First-principles data

Al1 As1 Ga1 Sb1 (Cm) by DFT (r2SCAN) -> cell volume per atom 21.0 A^3/atom